First-principles data

At the derived from HSE06, and from the study of self-trapping (r2SCAN, with the carrier's self-interaction removed), with any spin-orbit correction level, Hf12CuLi23O36 (C2, monoclinic) shows a calculated Eg (incl. any SOC shift) − STH level depth of 1.76 eV.